We ran r2SCAN on CsNaZnO2 (space group No. 15) and found that its density is 5.09 g cm⁻³, its energy relative to competing phases is -13 meV per atom and its cohesive energy is 3.28 eV per atom.